Calculations on In9Zn2Ba (space group P6/mmm, hexagonal) with DFT (r2SCAN) yield a mean Bader charge on barium atoms of 1.26 e, a mean Bader charge on zinc atoms of -0.16 e and a mean Bader charge on indium atoms of -0.10 e. With r2SCAN+U+rVV10, we obtain for Mn2IBrCl2 (space group R3m, rhombohedral) an enthalpy of formation of -1.31 eV per atom.